DFT results

Formula; Space group; System; Functional; Remark; Result
orthorhombic TaNb₃AsBi₃; Pmm2; -; r2SCAN; -; mean atomic volume 21.7 Å³ per atom
InFeF6; P-1; -; MS1; -; maximum local spin moment 4.301 μ_B
trigonal Zn₂Al₂S₂Se₃; P-3m1; -; MGGAC; -; conduction-band effective mass 0.35 m_0
tetragonal Li₂CdSiSe₄; I-4; -; PBEsol; -; formation energy from the elements -0.80 eV per atom
triclinic Ca₄RuN₄; P-1; -; PBEsol; -; mean atomic volume 14.8 Å³ per atom
monoclinic SrCaZnTeO₆; Cm; -; r2SCAN; doubtful; direction-averaged hole mass mh (harmonic mean) 1.292 m_0
IrGe; Pnma; -; HSE06; -; D(E) averaged from about 0.4 eV below to about 0.4 eV above EF 0.385 states/eV per atom
tetragonal BaCuInSi₂; I-4m2; -; r2SCAN; -; D(E) averaged from about 0.2 eV below to about 0.2 eV above EF 0.187 states/eV per atom
monoclinic AgSn₂Br₅; C2/c; -; LDA; -; calculated min. direct gap 2.253 eV
rhombohedral LiIrSe₂; R-3m; -; PBEsol; -; "elastic stiffness c13 35.51 GPa; elastic stiffness c33 56.35 GPa; elastic stiffness c44 14.62 GPa; νH 0.312; longitudinal wave speed cL in a polycrystal 3.419 km/s; isotropic aggregate VS 1.789 km/s"
triclinic Hf₂NbV₅S₁₂; P1; +1.2% (001) biaxial strain; HSE06; -; lowest zone-centre optic mode frequency (negative when imaginary) 62.99 cm⁻¹
tetragonal La₃Si₂N₃O₄; I-4m2; -; HSE06; -; mean atomic volume 11.7 Å³ per atom
rhombohedral In₃Al₂As₃Sb₂; R3m; +3% (10-10) biaxial strain; HSE12s+SOC; -; calculated band gap Eg 0.00 eV
tetragonal AlBAs₂; P-4m2; -3% (100) biaxial strain; PET-OMAD-S (machine-learned potential); -; mean atomic volume 17.2 Å³ per atom
tetragonal BaZrN₂; I-42d; -; PBEsol; -; "elastic stiffness c13 72.63 GPa; elastic stiffness c33 75.13 GPa; elastic stiffness c44 37.89 GPa; νH 0.353; longitudinal wave speed cL in a polycrystal 4.675 km/s; isotropic aggregate VS 2.227 km/s"
SrCa2Te2Se; C2/m; -; PBEsol; doubtful: it relaxed to a cell whose proportions differ from the given one's by over 8%; bulk modulus K 42 GPa
tetragonal NaAg₄Cl₅; I4/mmm; under uniaxial strain of +0.75% in the [001] direction; HSE06; -; average strain perpendicular to the loading direction -0.275 %
orthorhombic Ag₂GeSiS₄; Fmm2; -; r2SCAN; -; calculated band gap Eg 1.46 eV
trigonal B₃PAsSb; P3m1; -2.25% biaxial strain in (0001), no Poisson relaxation; LDA; -; calculated band gap Eg 0.29 eV
monoclinic ZnGa₂SeS₃; Cm; -; r2SCAN; -; mean atomic volume 21.6 Å³ per atom
TaPd5; Cmmm; +2.4% biaxial strain in the (010) plane, other dimensions held; GAM; -; calculated band gap Eg 0.00 eV
monoclinic NaIn₂GaI₄; P2/m; under uniaxial strain of -0.75% in the [001] direction; WC; -; calculated band gap Eg 1.28 eV
rhombohedral BaNi₃; R-3m; -; PET-OMat-S (machine-learned potential); -; bulk modulus K 67 GPa
monoclinic YAuS₂; P2/m; -; HISS; -; mean atomic volume 23.6 Å³ per atom